Simulation summary

| crystal | symmetry | system | functional | remark | result | experiment |
|---|---|---|---|---|---|---|
| MnFe2Al3 | Cmmm | at 4 GPa | DFT-LDA | - | net magnetic moment 0.48 μB per atom | - |
| N$_{3}$NbSr$_{3}$ | Cmcm | - | r2SCAN meta-GGA | - | volume 20.2 Å³ per atom | - |
| Pt$_{3}$S$_{3}$Se$_{7}$Zr$_{2}$ | P3m1 | - | r²SCAN+D3(BJ) | - | volume 21.9 Å³ per atom | - |
| Al$_{4}$CeGa$_{2}$Ir | P4/mmm | at 1.5 GPa | HSE06 hybrid DFT | - | calculated band gap 0.00 eV | - |
| Mg$_{2}$S$_{4}$Si | P$\bar{3}$m1 | -2% uniaxial strain along [11-20] | SCAN+rVV10 | - | hole mass (harmonic mean over directions) 1.193 m_e | - |
| CrNi$_{12}$Sn$_{3}$ | P4/mmm | - | SevenNet-l3i5 (machine-learned potential) | - | shear modulus (Hill average) 61.01 GPa; Young's modulus (Hill average) 164.2 GPa; elastic constant C11 239.7 GPa; elastic constant C12 148.8 GPa; elastic constant C13 147.8 GPa; elastic constant C33 231.9 GPa | - |
| GePt$_{7}$ | Fm$\bar{3}$m | - | v2-sregTM | - | calculated band gap 0.00 eV | - |
| CuLaO$_{3}$ | R$\bar{3}$c | +1% biaxial strain in the (0001) plane, other dimensions held | PBEsol+DMFT | - | largest lasting moment of a d shell in the paramagnet 0.111 μB; largest instantaneous moment of a d shell 0.939 μB; mass enhancement of the quasiparticles 1.324 | - |
| NiSi$_{4}$TiW$_{2}$ | Pm | -1.2% uniaxial strain along [010] | r²SCAN+rVV10 | - | volume 13.5 Å³ per atom | - |
| InPdU | P$\bar{6}$2m | - | optB88-vdW+SOC | - | calculated band gap 0.00 eV | band gap 0 eV (ZrNiAl type, a metal, no gap) |
| SrReF6 | R-3m | on the lattice of BaReF6 | r2SCAN meta-GGA | doubtful | mean electron effective mass 5.55 electron masses | - |
| ZrAs2O6F2 | P-3m1 | -1.2% uniaxial strain along [0001] | HSE06+D3 | - | calculated band gap 5.86 eV | - |